Simulation summary

delafossite LuAgO2 by r²SCAN → ε_elec from r2SCAN 4.84
NaSc(SO4)2 (C2/m) by r²SCAN → ε_elec from r2SCAN 2.61
TlCuS (P4/nmm) by r²SCAN → ε_elec from r2SCAN 13.28
PbYCuSe2S (Cmcm) by r²SCAN → ε_elec from r2SCAN 9.93
defect chalcopyrite zinc gallium telluride by r²SCAN → ε_elec from r2SCAN 9.09
ZnCN2 (I-4m2) by r²SCAN → ε_elec from r2SCAN 3.43
ZnBr3Cl (P21/m) by r²SCAN → ε_elec from r2SCAN 3.96
α-mercury sulfide by r²SCAN → ε_elec from r2SCAN 7.65 [expt.: electronic permittivity 6.25 (α, in the basal plane)]
Ca4N2IBr (R-3m) by r²SCAN → ε_elec from r2SCAN 4.85
thallium tantalum selenide (I-43m) by r²SCAN → ε_elec from r2SCAN 7.25
Na5TaO5 (C2/c) by r²SCAN → ε_elec from r2SCAN 2.76
famatinite-type InGa3P4 by r²SCAN → ε_elec from r2SCAN 9.53